We ran optB88-vdW//r²SCAN+rVV10 on the reaction O-H* + Hf(NEtMe)4 → O-Hf(NEtMe)3* + HNEtMe (Hf(NEtMe)4 = tetrakis(ethylmethylamido)hafnium) at a full inhibitor layer of (dimethylamino)trimethylsilane (bound by SiMe3(NMe2) + H* → SiC3H9* + C2H7N; 2.5 per nm²) on non-crystalline HfO2 with 6.7 surface OH groups per square nanometer (simulation cell cross-section 1.19 nm²) (remark: not checked against measurements; a surface atom is drawn up, over an unknown barrier; one patch of a glass that a learned potential made) and found that its ΔE, separated reactants → adsorbed products is -0.81 eV.
We ran r²SCAN on PBEsol geometries on substitutional W on the Cu site at the 1/2⟨110⟩ 60° dislocation in Cu (space group Fm-3m) (b = 1/2⟨110⟩, line direction ⟨110⟩, slip plane (111), defect spacing of 7.6 Å along the line) (remark: this method missed its lab check) and found that its segregation energy to the dislocation, sign chosen so that positive means attraction is 0.14 eV.
When the Sn-C pair (Sn_Si–C_i) in diamond cubic Si (charge +1, Cs symmetry, local vibrational mode: the highest of 2) is calculated with HSE06 at r²SCAN's lattice, the harmonic wavenumber for a supercell of 64 lattice sites with single-k-point sampling is 991 cm⁻¹.
We ran r²SCAN+rVV10 on the reaction O-H* + O-AlEt2* → (O)2AlEt* + C2H6 (later ligand exchange; following O-H* + AlEt3 → O-AlEt2* + C2H6; the grafted Al is bonded to one O and one OH of the surface) on non-crystalline SiO2 with 4.1 surface OH per nm² (periodic surface cell, 1.45 nm²) (remark: not checked against measurements; one patch of a glass that a learned potential made) and found that its reaction energy to the separated products is -0.65 eV, its energy of reaction to the adsorbed products (desorption not included) is -1.16 eV and its desorption energy of the gas-phase product is 0.51 eV.
We ran rev-vdW-DF2 on the decomposition of surface-bound Co(CO)3 to surface-bound Co(CO)2 and CO on silicon-terminated CoSi2(111) (remark: this method puts whole depositions too far uphill) and found that its ΔE of reaction with adsorbates at infinite separation is -1.07 eV.
When an In atom (bonded to 5 O; 3.80 Å from the defect) at interstitial H (charge -1; as H on metal; nearest metals Zn at 1.7 Å, Ga at 1.7 Å, Ga at 3.1 Å, In at 3.4 Å and In at 3.4 Å) in amorphous InGaZnO4 is calculated with r²SCAN (remark: such values missed their lab check, which had only other elements; a learned potential made the glass; usually not the lowest form at this charge; includes a lasting rearrangement of the glass), the ¹¹⁵In quadrupolar coupling constant C_Q is -154 MHz and the asymmetry parameter η of the electric field gradient tensor is 0.27.
We ran B2GP-PLYP-D3(BJ)//ωB97X-D3(BJ) on dissociative electron ionisation of an isolated ZrH3Cl molecule into ZrH2Cl⁺, atomic hydrogen and 2 outgoing electrons (remark: not checked against measurements) and found that its thermochemical threshold at 0 K is 10.46 eV.
When the transition state in the aqueous cleavage of the Si-C bond of Si(CH2SiH3)(OH)2-CH2SiH3 (a cluster model of SiC or SiCO) by water (3 further explicit waters, in pure water, direct path with no adduct; at this point: Si-O forms, Si-C breaks and 4 H transfers) is calculated with B3LYP-D4/C-PCM, the length of the Si–C bond to the leaving group is 2.778 angstrom, the magnitude of the imaginary frequency ν‡ is 252 cm⁻¹, the length of the forming Si–O bond is 1.704 angstrom and the bond angle between the attacking and departing groups is 169 deg.